Computed values

## C3H9ClSn (P2_1/m, no. 11)
PET-OMAD-S+D3(BJ) (machine-learned potential) results
volume: 10.8 Å³/atom